non-crystalline Si–N–H (48 at.% Si, 23 at.% N and 29 at.% H, density 2.464 g/cm³) by r²SCAN+rVV10 (remark: a learned potential made the glass) -> modulus of elasticity in tension 120 GPa, average coordination number 3.68, average nearest-neighbor bond length 1.983 Å, ΔEf -0.302 eV/atom, hydrostatic pressure 5.8 GPa
non-crystalline Si–C–H (88 at.% Si, 7 at.% C and 5 at.% H, density 2.430 g/cm³) by r²SCAN+rVV10 (remark: a learned potential made the glass) -> modulus of elasticity in tension 128 GPa, average nearest-neighbor bond length 2.281 Å, ΔEf 0.260 eV/atom, hydrostatic pressure 2.7 GPa